rhombohedral AsHgP [R3, #146] | r²SCAN+rVV10 | density ρ 6.43 g cm⁻³ | energy relative to competing phases 134 meV atom⁻¹ | cohesive energy 2.32 eV per atom